DFT results

At the r²SCAN with HSE06 band edges level, a substitutional In dopant (In$_{\mathrm{C}}$) in cubic diamond (carbon) (remark: not converged with the cell's size; this method missed its lab check on levels) shows a zero-phonon line for electron capture in charge state 0 of 3.46 eV, a relaxation energy for electron capture in charge state 0 of 0.16 eV, a mean phonon energy of the q → q − 1 electron-capture transition with q = 0 of 137 meV, a Huang–Rhys factor S (lower bound, electron capture, q = 0) of 1.2, a classical ΔE$_b$ for nonradiative electron capture at charge 0 of 17.15 eV and a photoluminescence linewidth at 300 K for recombination of a conduction-band electron with the defect in charge state 0 of 0.35 eV.

At the DD-RSH-CAM level, a substitutional O impurity at the P site (O$_{\mathrm{P}}$) in indium phosphide (remark: not converged with the cell's size; this method missed its lab check on levels) shows a ZPL for capture of a valence-band hole (initial charge state 0) of 0.97 eV, a structural relaxation energy after a defect of charge 0 captures a hole of 0.14 eV, an average phonon energy for hole capture in charge state 0 of 29 meV, a Huang–Rhys factor (lower bound) for hole capture in the 0 charge state of 4.8, a classical barrier height E$_b$ for nonradiative h⁺ capture at q = 0 of 1.24 eV and an emission peak energy for radiative hole capture in charge state 0 of 0.83 eV.

According to r²SCAN with HSE06 band edges, a substitutional Ni impurity at the Al site (Ni$_{\mathrm{Al}}$) in Al$_7$ScN$_8$ (Cm) (ordered-alloy cell, site 2a, N coordination number 4, mean interatomic distance to these N atoms 1.91 Å) (remark: this method missed its lab check on levels) has a zero-phonon line for electron capture in charge state 0 of 2.87 eV, a relaxation energy for electron capture in charge state 0 of 0.63 eV, a mean phonon energy of the q → q − 1 electron-capture transition with q = 0 of 80 meV, a Huang–Rhys factor S (lower bound, electron capture, q = 0) of 7.8, a classical ΔE$_b$ for nonradiative electron capture at charge 0 of 2.00 eV and a photoluminescence linewidth at 300 K for recombination of a conduction-band electron with the defect in charge state 0 of 0.55 eV.

At the r²SCAN with HSE06 band edges level, N on O's site in ceria (CeO2) (Fm-3m) (remark: this method missed its lab check on levels) shows a zero-phonon line for electron capture in charge state 0 of 2.17 eV, a relaxation energy for electron capture in charge state 0 of 0.59 eV, a mean phonon energy of the q → q − 1 electron-capture transition with q = 0 of 43 meV, a Huang–Rhys factor S (lower bound, electron capture, q = 0) of 13.7, a classical ΔE$_b$ for nonradiative electron capture at charge 0 of 1.07 eV and a photoluminescence linewidth at 300 K for recombination of a conduction-band electron with the defect in charge state 0 of 0.45 eV.

At the r²SCAN with HSE06 band edges level, a substitutional Br impurity at the Ge site (Br$_{\mathrm{Ge}}$) in zinc blende GeSi (F$\bar{4}$3m) (remark: a lower state may be missing) shows a ZPL for capture of a valence-band hole (initial charge state 0) of 0.71 eV, a structural relaxation energy after a defect of charge 0 captures a hole of 0.22 eV, an average phonon energy for hole capture in charge state 0 of 19 meV, a Huang–Rhys factor (lower bound) for hole capture in the 0 charge state of 11.3, a classical barrier height E$_b$ for nonradiative h⁺ capture at q = 0 of 0.28 eV and a full width at half maximum of the emission band at 300 K for hole capture at charge 0 of 0.25 eV.

At the r²SCAN+rVV10 with HSE06 band edges level, a substitutional Mo impurity at the B site (Mo$_{\mathrm{B}}$) in h-boron nitride shows a ZPL for capture of a valence-band hole (initial charge state 0) of 2.91 eV, a structural relaxation energy after a defect of charge 0 captures a hole of 0.85 eV, an average phonon energy for hole capture in charge state 0 of 78 meV, a classical barrier height E$_b$ for nonradiative h⁺ capture at q = 0 of 1.25 eV and a full width at half maximum of the emission band at 300 K for hole capture at charge 0 of 0.64 eV.

According to hybrid DFT (HSE06), interstitial Ni in 2H-MoS2 (P63/mmc) (remark: a lower state may be missing; this method missed its lab check on levels) has a zero-phonon line for electron capture in charge state +1 of 0.96 eV, a relaxation energy for electron capture in charge state +1 of 0.16 eV, a mean phonon energy of the q → q − 1 electron-capture transition with q = +1 of 38 meV, a Huang–Rhys factor S (lower bound, electron capture, q = +1) of 4.2, a classical ΔE$_b$ for nonradiative electron capture at charge +1 of 0.99 eV and a peak photon energy emitted if electron capture by the +1 charge state is radiative of 0.80 eV.

According to r²SCAN with HSE06 band edges, O in an interstitial position (O$_{\mathrm{i}}$) in Al$_3$YN$_4$ (Cm) (chemically ordered alloy) (remark: a lower state may be missing) has a ZPL for capture of a valence-band hole (initial charge state -2) of 2.12 eV, a structural relaxation energy after a defect of charge -2 captures a hole of 0.83 eV, an average phonon energy for hole capture in charge state -2 of 37 meV, a Huang–Rhys factor (lower bound) for hole capture in the -2 charge state of 22.7, a classical barrier height E$_b$ for nonradiative h⁺ capture at q = -2 of 0.50 eV and a full width at half maximum of the emission band at 300 K for hole capture at charge -2 of 0.53 eV.

At the r²SCAN with HSE06 band edges level, a substitutional Cu impurity at the Ta site (Cu$_{\mathrm{Ta}}$) in B-tantalum pentoxide (C2/c) (remark: this method missed its lab check on levels) shows a zero-phonon line for electron capture in charge state -2 of 2.44 eV, a relaxation energy for electron capture in charge state -2 of 0.86 eV, a mean phonon energy of the q → q − 1 electron-capture transition with q = -2 of 79 meV, a Huang–Rhys factor S (lower bound, electron capture, q = -2) of 10.8, a classical ΔE$_b$ for nonradiative electron capture at charge -2 of 0.73 eV and a photoluminescence linewidth at 300 K for recombination of a conduction-band electron with the defect in charge state -2 of 0.64 eV.

At the r²SCAN with HSE06 band edges + a polaron self-interaction correction level, a substitutional In impurity at the Zr site (In$_{\mathrm{Zr}}$) in HZO (P$\bar{1}$) (chemically ordered alloy) (remark: a charge may not be stable; this method missed its lab check on levels) shows a zero-phonon line for electron capture in charge state 0 of 4.49 eV, a relaxation energy for electron capture in charge state 0 of 1.11 eV, a mean phonon energy of the q → q − 1 electron-capture transition with q = 0 of 49 meV, a Huang–Rhys factor S (lower bound, electron capture, q = 0) of 22.8, a classical ΔE$_b$ for nonradiative electron capture at charge 0 of 2.58 eV and a photoluminescence linewidth at 300 K for recombination of a conduction-band electron with the defect in charge state 0 of 0.64 eV.

According to hybrid DFT (HSE06), Na on Zn's site in ZnInGaO4 (R3m) (remark: a lower state may be missing; not checked against measurements) has a zero-phonon line for electron capture in charge state 0 of 2.40 eV, a relaxation energy for electron capture in charge state 0 of 1.14 eV, a mean phonon energy of the q → q − 1 electron-capture transition with q = 0 of 47 meV, a Huang–Rhys factor S (lower bound, electron capture, q = 0) of 24.3, a classical ΔE$_b$ for nonradiative electron capture at charge 0 of 0.34 eV and a peak photon energy emitted if electron capture by the 0 charge state is radiative of 1.26 eV.

According to DD-RSH-CAM, a substitutional Ga impurity at the W site (Ga$_{\mathrm{W}}$) in 2H-tungsten disulfide (P6$_3$/mmc) (remark: a lower state may be missing; this method missed its lab check on levels) has a zero-phonon line for electron capture in charge state 0 of 1.15 eV, a relaxation energy for electron capture in charge state 0 of 0.07 eV, a peak photon energy emitted if electron capture by the 0 charge state is radiative of 1.08 eV and a photoluminescence linewidth at 300 K for recombination of a conduction-band electron with the defect in charge state 0 of 0.14 eV.

According to r²SCAN with HSE06 band edges, Bi on Zr's site in monoclinic ZrO2 (P21/c) (remark: this method missed its lab check on levels) has a zero-phonon line for electron capture in charge state +1 of 3.20 eV, a relaxation energy for electron capture in charge state +1 of 0.95 eV, a mean phonon energy of the q → q − 1 electron-capture transition with q = +1 of 77 meV, a Huang–Rhys factor S (lower bound, electron capture, q = +1) of 12.4, a classical ΔE$_b$ for nonradiative electron capture at charge +1 of 1.34 eV and a photoluminescence linewidth at 300 K for recombination of a conduction-band electron with the defect in charge state +1 of 0.67 eV.

At the DD-RSH-CAM level, N on Se's site in zinc-blende ZnSe (F-43m) (remark: this method missed its lab check on levels) shows a zero-phonon line for electron capture in charge state 0 of 2.79 eV, a relaxation energy for electron capture in charge state 0 of 2.06 eV, a mean phonon energy of the q → q − 1 electron-capture transition with q = 0 of 14 meV, a Huang–Rhys factor S (lower bound, electron capture, q = 0) of 148.0 and a classical ΔE$_b$ for nonradiative electron capture at charge 0 of 0.07 eV.

According to r²SCAN with HSE06 band edges, a substitutional H impurity at the P site (H$_{\mathrm{P}}$) in cubic boron phosphide has a zero-phonon line for electron capture in charge state +1 of 1.26 eV, a relaxation energy for electron capture in charge state +1 of 0.11 eV, a mean phonon energy of the q → q − 1 electron-capture transition with q = +1 of 123 meV, a classical ΔE$_b$ for nonradiative electron capture at charge +1 of 2.90 eV and a photoluminescence linewidth at 300 K for recombination of a conduction-band electron with the defect in charge state +1 of 0.28 eV.

At the r²SCAN with HSE06 band edges level, La on B's site in cubic BAs (F-43m) (remark: not converged with the cell's size) shows a zero-phonon line for electron capture in charge state +1 of 1.40 eV, a relaxation energy for electron capture in charge state +1 of 0.15 eV, a mean phonon energy of the q → q − 1 electron-capture transition with q = +1 of 36 meV, a Huang–Rhys factor S (lower bound, electron capture, q = +1) of 4.3, a classical ΔE$_b$ for nonradiative electron capture at charge +1 of 2.54 eV and a photoluminescence linewidth at 300 K for recombination of a conduction-band electron with the defect in charge state +1 of 0.22 eV.